Computed values

DFT-r2SCAN predicts that tetragonal ADA (NH<sub>6</sub>AsO<sub>4</sub>) has a formation energy relative to the convex hull of 34 meV per atom, an E<sub>coh</sub> of 3.68 eV/atom and a crystallographic density D<sub>x</sub> of 2.36 g/cm3. As measured, it has a density of 2.311 g/cm³ (298 K). DFT-r2SCAN gives Sc2GeSe (Pmmn) a selenium 4p occupation number per atom of 4.8 and a centre of gravity of the occupied Se 4p states with respect to the Fermi energy of -4.27 eV. r2SCAN+rVV10 gives PdY<sub>6</sub>Te<sub>5</sub> (C2/m, No. 12) an average interband ε₂ between 800 and 2500 nm of 21. DFT-r2SCAN predicts that the 121Sb Mössbauer effect in In<sub>5</sub>Mg<sub>6</sub>Sb (P2/m, No. 10) has an isomer shift at Sb nuclei (InSb standard) of -1.68 mm/s, a signed quadrupole coupling constant (QCC) of Sb of 3.24 mm/s, an electric field gradient V<sub>zz</sub> at Sb of -7.39 ×10²¹ V/m² and a (V<sub>xx</sub> − V<sub>yy</sub>)/V<sub>zz</sub> at the Sb site of 0.82. r2SCAN shifted to the HSE06 gap gives CsAgSe<sub>2</sub>O<sub>8</sub> (C2/m, No. 12) a calculated absorption onset relative to the band gap of 0.13 eV, a direct absorption onset at α = 10 μm⁻¹ of 2.42 eV, an α<sub>dir</sub>(589 nm) of 0.00 per μm and a theoretical maximum power conversion efficiency of a 0.5 μm thick solar cell from direct absorption of 16.3 %. r2SCAN+U predicts that Cr<sub>2</sub>AlInO<sub>6</sub> (R3, No. 146) has a total magnetic moment per atom of 0.60 μB per atom. r2SCAN+U gives UCrPb<sub>2</sub>O<sub>6</sub> (C2/m, No. 12) a volume of 13.8 Å³ per atom. DFT-r2SCAN predicts that Mo<sub>3</sub>Ag<sub>2</sub>OSe<sub>6</sub> (P-62m, No. 189) has a total magnetic moment per atom of 0.00 μB per atom. DFT-r2SCAN predicts that KPrCr2O8 (P-3m1) has an electron eff. mass (ab plane) of 1.7 m_e and an effective mass of electrons along the crystallographic c axis of 23 m_e. DFT-r2SCAN predicts that GaFe<sub>2</sub> (Pnma, No. 62) has a second-order elastic constant C<sub>11</sub> of 244 GPa, a second-order elastic constant C<sub>12</sub> of 133 GPa, a second-order elastic constant C<sub>13</sub> of 59.6 GPa, a second-order elastic constant C<sub>22</sub> of 152 GPa, a second-order elastic constant C<sub>23</sub> of 163 GPa and a second-order elastic constant C<sub>33</sub> of 223 GPa. DFT-r2SCAN predicts that Rh<sub>3</sub>Ge (I4/mcm, No. 140) has a color coordinate L* of 84, a CIE a* of 0.00, a b* value of 2 and a chroma C* of 2. DFT-r2SCAN gives Ga<sub>9</sub>Pt<sub>4</sub>Sc<sub>11</sub> (Cmmm, No. 65) a maximum ρλ over the transport axes of 45.6 ×10⁻¹⁶ Ω m². DFT-r2SCAN gives Cu3Zn3Te2O12 (I213) an E<sub>f</sub> of -1.15 eV/atom. DFT-r2SCAN gives In<sub>5</sub>Mg<sub>5</sub>Sr<sub>2</sub> (Pmmm, No. 47) a DOS(E<sub>F</sub>) of 0.38 per eV per atom. r2SCAN+rVV10 gives Bi<sub>4</sub>InAu<sub>3</sub>Ba<sub>2</sub> (P-4m2, No. 115) a volume of 29.8 Å³ per atom. r2SCAN+rVV10 gives DyNd<sub>2</sub>Tl<sub>3</sub>Te<sub>6</sub> (C2/m, No. 12) (remark: 4f levels left out) a formation energy relative to the convex hull of 2 meV per atom, a crystallographic density D<sub>x</sub> of 7.19 g/cm3 and a formation energy with SOC of -1.208 eV/atom. r2SCAN+rVV10 predicts that TaLiRb<sub>2</sub>Se<sub>4</sub> (Fddd, No. 70) has a formation energy relative to the convex hull of 0.0 meV per atom, an E<sub>coh</sub> of 4.11 eV/atom, a crystallographic density D<sub>x</sub> of 4.42 g/cm3 and a formation energy with SOC of -1.305 eV/atom. DFT-r2SCAN predicts that rock-salt SnAs (Fm-3m, No. 225) has a spectral position of the reflectivity minimum of 500 nm and a reflectance R(λ<sub>dip</sub>) of 74 %. DFT-r2SCAN gives Pd<sub>3</sub>NaO<sub>4</sub> (Pm-3n, No. 223) a mean net atomic charge of Na from Bader analysis of 0.88 e, a mean net atomic charge of Pd from Bader analysis of 0.99 e and a mean net atomic charge of O from Bader analysis of -0.96 e. DFT-r2SCAN gives Sc6Sb3As2Te (C2/m) a Te 5p contribution to N(E<sub>F</sub>) in states per eV per Te atom of 0.059. DFT-r2SCAN predicts that Ti<sub>4</sub>SbN<sub>2</sub>S (P-6m2, No. 187) has an E<sub>f</sub> of -1.46 eV/atom. DFT-r2SCAN gives Am<sub>2</sub>CoRaS<sub>5</sub> (I4/mcm, No. 140) a NN Co–S separation of 2.25 Å, a NN Am–S separation of 2.80 Å and a NN Ra–S separation of 3.38 Å. DFT-r2SCAN gives BaAg2ZnF8 (P-1) a second-order elastic constant C<sub>45</sub> of -4.6 GPa, a second-order elastic constant C<sub>46</sub> of -3.1 GPa and a second-order elastic constant C<sub>56</sub> of -3.9 GPa. DFT-r2SCAN gives Ni<sub>2</sub>Ta<sub>4</sub>C (Fd-3m, No. 227) a small-sphere absorption in water over the 400–700 nm range of 11 μm²/μm³ and a small-sphere absorption in water over the 700–1350 nm range of 4.8 μm²/μm³.